Mg5InSi [P4/mmm] was studied in SCAN+rVV10, where its ΔEf equals -0.09 eV atom⁻¹.

Within DFT (PBEsol), Heusler Zr2TiAl is found to have a ΔEf of -0.16 eV atom⁻¹.

Within DFT-LDA, Ta2NbWC2 [P3m1] (remark: doubtful: it includes the strain energy of another functional's geometry) is found to have a ΔEf of -0.48 eV atom⁻¹.

SrYAgSe3 [C2/m] was studied in optB88-vdW (remark: doubtful: it includes the strain energy of another functional's geometry), where its ΔEf equals -1.59 eV atom⁻¹.

ZrTiAs2 [P-3m1] was studied in r2SCAN-L, where its ΔEf equals -0.89 eV atom⁻¹.

Within DFT (PBEsol), Y2Rh2PbSi [Imma] is found to have a ΔEf of -0.77 eV atom⁻¹.

Within DFT (PBEsol), Cu2CdSiS4 [I-42m] is found to have a ΔEf of -0.55 eV atom⁻¹.

Within DFT-LDA, VGe2 [I4/mmm] is found to have a ΔEf of -0.22 eV atom⁻¹.